Computed values

r²SCAN run on Ba₃Er₂Cu₂PtO₁₀(100) surface (C2/m, #12), ErO₂ termination above O finished: surface formation energy = 1.26 J/m2
r²SCAN run on CsCl-type MgPd(100) surface, a half-occupied layer of Pd termination above Mg finished: surface formation energy = 1.60 J/m2
r²SCAN run on Ba₂SrIrO₆(20-1) surface (C2/m, #12), a half-occupied layer of Sr termination above BaO₂ finished: surface formation energy = 1.05 J/m2
r²SCAN run on AgGaSeS(010) surface (Cc, #9), S termination above Ga finished: surface formation energy = 0.40 J/m2
r²SCAN run on copper metagermanate (CuGeO₃) (R-3, #148), (10-11) face, Cu termination above 2 O finished: surface formation energy = 0.63 J/m2
r²SCAN run on CaNi₂P₂(101) surface (I4/mmm, #139), a half-occupied layer of Ca termination above Ni finished: surface formation energy = 1.29 J/m2
r²SCAN run on gallium metaphosphate (GaP₃O₉) (P2₁/c, #14), (011) face, a half-occupied layer of Ga₂O₆ termination above P finished: surface formation energy = 0.75 J/m2
r²SCAN run on ScMgAu₂Si₂(0001) surface (P-6m2, #187), a half-occupied layer of Mg termination above Au finished: surface formation energy = 1.15 J/m2
r²SCAN run on infinite-layer SrCuO₂(001) surface, a half-occupied layer of CuO₂ termination above Sr finished: surface formation energy = 1.30 J/m2
r²SCAN run on Mg₃Rh₄Sb(10-11) surface (R-3m, #166), a half-occupied layer of Mg termination above Rh, Mg, Rh and Sb finished: surface formation energy = 1.90 J/m2
r²SCAN run on MnFe₂B₄(001) surface (Immm, #71), Fe termination above B finished: surface formation energy = 2.08 J/m2
r²SCAN run on NbRhP(100) surface (Pnma, #62), Nb termination above Rh finished: surface formation energy = 2.20 J/m2
r²SCAN run on Chevrel phase CaMo₆S₈(01-12) surface, a half-occupied layer of S termination above Mo finished: surface formation energy = 0.62 J/m2
r²SCAN run on NbRhIr₂(111) surface (P4/mmm, #123), NbRhIr₂ termination above NbRhIr₂ finished: surface formation energy = 2.72 J/m2
r²SCAN+U run on Sr3MnSi2O8 (P-3m1), (01-11) surface, ending in half a plane of Sr over O finished: surface formation energy = 0.86 J/m2
r²SCAN run on ordered Sr₂Mg₀.₅Zn₀.₅(101) surface (P4/mmm, #123), Sr termination above Sr and MgZn finished: surface formation energy = 0.58 J/m2
r²SCAN run on La2Y3Pd2 (C2/m), (001) surface, ending in half a plane of Y over La finished: surface formation energy = 0.97 J/m2
r²SCAN run on Hg1212 (Hg1212), (101) face, CuO termination above Ba finished: surface formation energy = 0.83 J/m2
r²SCAN run on SrCaCuSi₃(111) surface (Fmmm, #69), 2 Si termination above SrCa finished: surface formation energy = 1.07 J/m2
r²SCAN run on Cu₄Si(101) surface (I4/m, #87), Cu termination above Cu and Si finished: surface formation energy = 1.62 J/m2
r²SCAN run on fluorite-type PtIn₂(110) surface, a half-occupied layer of PtIn₂ termination above PtIn₂ finished: surface formation energy = 1.01 J/m2
r²SCAN+rVV10 run on NiAs-type ScTe (P63/mmc), (10-10) surface, ending in Te over 2 Sc finished: surface formation energy = 0.81 J/m2
r²SCAN+U run on SrZnNi(PO₄)₂(010) surface (P-1, #2), Zn termination above O, O, O, P and O finished: surface formation energy = 0.83 J/m2
r²SCAN run on LiHg₃(10-11) surface (P6₃/mmc, #194), LiHg termination above 2 Hg finished: surface formation energy = 0.45 J/m2
r²SCAN run on LuBiO₃(010) surface (Pnma, #62), a half-occupied layer of BiO termination above O finished: surface formation energy = 0.87 J/m2
r²SCAN run on AgBi₃O₆(110) surface (P2/m, #10), O termination above O and O finished: surface formation energy = 0.40 J/m2
r²SCAN run on W₂MoCoB₃(001) surface (Cmcm, #63), a half-occupied layer of Co termination above WB finished: surface formation energy = 3.91 J/m2
r²SCAN run on ZrCuGe2 (P4/nmm), (100) surface, ending in ZrCuGe2 over ZrCuGe2 finished: surface formation energy = 1.76 J/m2
r²SCAN run on La2AgP2O (C2/m), (20-1) surface, ending in La over P finished: surface formation energy = 1.03 J/m2
r²SCAN run on Zr₄Al₃C₆(10-12) surface (P6₃/mmc, #194), Al termination above Zr (out of 3 Zr), C (out of AlC₂), Al, C (out of 4 C), AlC (out of AlC₂), Zr (out of 3 Zr), C, a half-occupied layer of C, Zr, Al, 2 Zr (out of 3 Zr), C (out of AlC₂), Al, 3 C (out of 4 C), AlC (out of AlC₂), 2 Zr (out of 3 Zr) and C finished: surface formation energy = 2.65 J/m2
r²SCAN run on Ba₂SrO₃(103) surface (Immm, #71), O termination above Ba₂SrO finished: surface formation energy = 0.45 J/m2
r²SCAN run on CaRh₂B₂(010) surface (Fddd, #70), B termination above CaRh₂ finished: surface formation energy = 1.84 J/m2